DFT results

1. PdNiF$_6$ (space group R-3), +0.75% shear strain between [0001] and [11-20]: r²SCAN highest spin moment of any atom 1.702 Bohr magnetons, ΔE vs. the undeformed cell 0.122 meV atom⁻¹, τ 0.448 GPa
2. molybdenum trichloride (space group R-3c): LDA highest spin moment of any atom 1.581 Bohr magnetons
3. magnetite (ferrosoferric oxide), at 5 GPa: AM05 (remark: doubtful: the run may have ended in a false, metastable or unconverged electronic or spin state) highest spin moment of any atom 3.645 Bohr magnetons; vs experiment: Fe3O4 (Fd-3m) at ambient pressure: ordered moment 3.82 μB (for Fe, A site, polarized neutron diffraction)
4. Ni4SnSiO8 (space group F-43m), at 4 GPa: vdW-DF highest spin moment of any atom 1.566 Bohr magnetons
5. Ba$_3$IrO$_6$ (space group C2/m): r²SCAN (remark: not the ground state) highest spin moment of any atom 1.387 Bohr magnetons
6. TiWS2Te2 (space group P-6m2): optB88-vdW highest spin moment of any atom 0.170 Bohr magnetons
7. AgMn$_2$InTe$_4$ (space group I-42m), -0.75% biaxial strain in the (001) plane: PBEsol+U highest spin moment of any atom 4.545 Bohr magnetons
8. gadolinium orthogallate (space group R-3c), on the lattice of GdAlO3: r2SCANh highest spin moment of any atom 6.781 Bohr magnetons
9. Na$_2$MnSnS$_4$ (space group I-4), +1% biaxial strain in the (001) plane: SCAN+rVV10 highest spin moment of any atom 4.373 Bohr magnetons
10. Mn8SeTe7 (space group P3m1): TASK (remark: not the ground state) highest spin moment of any atom 4.618 Bohr magnetons
11. wurtzite MnTe (space group P63mc): r²SCAN (remark: not the ground state) highest spin moment of any atom 4.641 Bohr magnetons; vs experiment: MnTe (NiAs type, P63/mmc): ordered moment 5 μB (for Mn)
12. manganese(II) tungstate (space group P-1): HISS (remark: not the ground state) highest spin moment of any atom 4.428 Bohr magnetons; vs experiment: MnWO4 (P2/c): ordered moment 4.42 μB (for Mn)